First-principles data

Calculations on Ni5SnO4(BO3)2 (space group Pnma) with r²SCAN+U and HSE06 yield a static dielectric constant of 8.5.